DFT results

crystal, system, functional, remark, transition-state energy relative to the adsorbed reactant [eV]
surface reaction MoO(ads) → Mo(ads) + O(ads) on Mo(321), -, rev-vdW-DF2, this method missed its lab check, 0.59
the reaction RuO(chd)* → RuO* + chd* on Ru(10-15), "chd: 1,3-cyclohexadiene", rev-vdW-DF2, this method missed its lab check, 0.52
the reaction Ti(cyclo[CCHCHCHCH])(Cp)* → Ti(Cp)* + cyclo[CCHCHCHCH]* on Si-terminated C49-TiSi2(021) (axes a < c < b), -, rev-vdW-DF2, this method missed its lab check; the surface itself rearranges, 1.17
the reaction BF* → B* + F* on Rh(211), -, rev-vdW-DF2, this method missed its lab check, 1.62